DFT results

Formula  System  Theory  Remark  Smallest-magnitude principal value of the ¹¹⁹Sn hyperfine tensor [MHz]  Intermediate-magnitude principal component of the tin-119 hyperfine interaction [MHz]  tin-119 hyperfine tensor eigenvalue with the largest absolute value [MHz]
rutile tin dioxide  Zn_Sn-Ga_Sn, charge -2, spin 1/2, about Cs symmetry, nucleus: Sn with 6 O at 1.99 to 2.11 Å, 3.71 Å from the atom with the most spin  HSE06  the isotropic part lacks core polarization  7.78  9.01  9.38